Simulation summary

* CdNi4Sc in No. 216: the RPA on formation and cohesion (on PBEsol's orbitals) formation energy by the RPA -0.36 eV per atom
* GaLi7Si2 in No. 38: the RPA on formation and cohesion (on PBEsol's orbitals) formation energy by the RPA -0.27 eV per atom, cohesive energy by the RPA 2.43 eV per atom